- gas-phase dissociation pyrazine → C4H3N2 (SMILES [c]1cnccn1) + H: PBE0-D3(BJ)//ωB97X-D3(BJ) (remark: not checked against measurements) bond dissociation energy D_0 4.44 eV
- gas-phase reaction Co(CO)4 → Co(CO)3 + CO: PBE0-D3(BJ) (remark: this method missed its lab check) bond dissociation enthalpy at 298 K 124.0 kJ/mol, ΔS_rxn at 298 K and 1 bar 149 J/(mol K)
- a shorted capacitor of wurtzite AlN (0001) between B-ended TiB2(0001) electrodes, 8 cation planes thick, AlB2-type TiB2 strained to fit the film, abrupt single-domain model: LDA on r2SCAN+rVV10 geometries (remark: not checked against measurements) out-of-plane electric field E_film (negative if opposed to the polarization P) 6.6 MV/cm
- gas-phase dissociative ionization e⁻ + AlMe(NCO) → AlMe⁺ + NCO + 2 e⁻: PBE0-D3(BJ)//ωB97X-D3(BJ) (remark: not checked against measurements) thermochemical reaction threshold ΔE(0 K) 11.52 eV
- gas-phase dissociation HI⁻ (in loosely held pieces) → I⁻ + H: ωB97M-V//ωB97X-D3(BJ) (remark: not checked against measurements) energy change on dissociation at 0 K 0.16 eV
- vacancy of B in free-standing monolayer h-BN: HSE06 (remark: not checked against measurements) neutral-defect formation energy with μ_B from α-B 10.52 eV, formation energy of the neutral defect under B-rich conditions 10.52 eV, formation energy of the neutral defect under N-rich conditions 7.85 eV
- amorphous InGaZnO4 generated with a cooling rate of 270 K/ps, O atom (bonded to 1 In, 1 Ga and 1 Zn; to 1 In, 2 Ga and 1 Zn without the defect; 3.14 Å from the defect) at an O vacancy (charge +2; the missing O was bonded to 1 In and 2 Zn; nearest metals Zn at 1.9 Å, Zn at 2.3 Å, In at 2.4 Å, Zn at 3.3 Å and In at 3.3 Å): r²SCAN (remark: such values missed their lab check; a learned potential made the glass) oxygen-17 quadrupolar coupling C_Q 3.06 MHz, electric field gradient asymmetry parameter 0.34
- Ru (space group P63/mmc, #194), O_i at the I2 fault lying in the (0001) plane: r²SCAN QTAIM charge of O at the energetically most favorable site in the fault -0.99 e, d_min(O–X) at the minimum-energy site in the fault, X = any neighbouring atom 1.914 Å, Bader charge of O far from the fault -0.98 e, dNN(O) far from the fault 1.875 Å, V_rel (far from the fault) 11.2 Å³
- interstitial N2 molecule in amorphous In-Ga-Zn oxide (In:Ga:Zn = 5:1:3), next to a void, where at charge 0 it settles as molecular N2, one N forming a 2.24 Å bond to Zn and the other lacking metal bonds, Fermi level at the bottom of the conduction band, N2 gas as the reference state: r²SCAN (remark: a learned potential made the glass; not checked against measurements; without dispersion; one site in one model) formation energy of the defect in the 0 charge state 1.42 eV
- the gas-phase reaction MoCl4(NH2) → MoCl4 + NH2: PBE0-D3(BJ) d(Mo-N) to the leaving ligand in the reactant 1.869 Å, total Wiberg-Mayer bond index to the leaving ligand 1.25, relaxed force constant of the dissociating bond 451 N/m, total Bader charge of the departing ligand in the reactant complex -0.25 e, vertical bond dissociation energy, electronic energy only 358 kJ/mol
- otherwise H-covered Ge (001)-2×1 surface with +1.5% in-plane lattice strain, reaction Cl* + H* → HCl(g) (recombinative desorption) at neighbouring atoms of two dimers in one row (Ge-Cl and Ge-H), surface cell area 2.64 nm²: HSE06-D3(BJ)//r2SCAN+rVV10 (remark: not checked against measurements) E_rxn to fully separated products 2.35 eV
- clean (111) facet of Cu, reaction RuO4 → RuO3* + O* at a full inhibitor layer of 1-hexyne (bound by BuCCH → C6H9* + ½ H2; 6.1 per nm²), less one molecule per cell,, 1.48 nm² slab cell, gas phase at 10 Pa: transition-state theory on optB88-vdW//r2SCAN+rVV10 (remark: not checked against measurements; from a constrained structure, not a true saddle; with estimated vibrations) Arrhenius activation energy of the surface reaction starting from the adsorbed state at 250 °C 0.50 eV, common logarithm of the forward reaction rate coefficient (per second, from the adsorbed state) at 250 °C 8.4, log10(k_−1/s⁻¹) for the reverse step at 250 °C 12.5, log10 of the one-way (forward) rate per site in s⁻¹ at 250 °C, with no reverse reaction 4.3